Computed values

r²SCAN run on Y2Co5P2 (P4/mmm, #123), +3% biaxial strain in (001), no Poisson relaxation (remark: doubtful) finished: density of states within about 0.2 eV of the Fermi level = 0.790 states/eV per atom, spin polarisation near the Fermi level = -26.41 %, largest spin moment on one atom = 0.973 μB
SOGGA run on HfNbCSi (P-3m1) finished: formation energy = -0.8 eV per atom
vdW-DF run on Ca4Ag3Ge (R-3m, #166) finished: density of states within about 0.2 eV of the Fermi level = 0.434 states/eV per atom
GLLB-SC run on CsRb2CdF5 (Immm), -1.5% biaxial strain in the (100) plane finished: electron effective mass = 0.69 electron masses
PBEsol run on ordered Sr0.5Ca0.5Sn0.75Ge0.25N (Pm, #6) finished: density = 5.446 g/cm³, mean distance to the nearest neighbour = 2.135 Å, lattice constant a = 7.683 Å, lattice constant b = 3.815 Å, lattice constant c = 7.699 Å, β of the conventional cell = 90.04 °
vdW-DF-cx+U run on BaCoSeSO8 (Cm, #8), 120° spin spiral (remark: doubtful) finished: energy relative to the parallel start = 0.104 meV per Co atom
HSE06+BSE run on Ca2AuO2Cl (R-3m, #166), +2% biaxial strain in (0001), no Poisson relaxation finished: binding energy of the lowest direct exciton = 0.772 eV, energy of the lowest bright exciton = 3.414 eV, refractive index at 589 nm with excitons = 2.172
mBEEF run on rutile-type IrO2 finished: density of states within about 0.2 eV of the Fermi level = 0.476 states/eV per atom